DFT results

Crystal & Case & Method & Remark & E$_B$ (bound if positive) relative to 2 separate interstitial F atoms at 6.3 Å in a-InGaZnO$_4$, for E$_F$ = E$_{VBM}$(a-InGaZnO$_4$) [eV] & E$_b$ (positive = bound) vs. 2 isolated interstitial F atoms 6.3 Å into a-InGaZnO$_4$, E$_F$ at midgap of a-InGaZnO$_4$ [eV] \\
\hline
oxygen vacancy with 2 incorporated fluorine atoms near the interface of amorphous Al$_2$O$_3$ on amorphous InGaZnO$_4$ & 1.5 Å into the amorphous InGaZnO4 from interface 1 & HSE06 & one site in one model; a nearby site is lower; a lower state of another sort isn't counted; a lower structure may be missing; not checked against measurements & -3.12 & 2.13 \\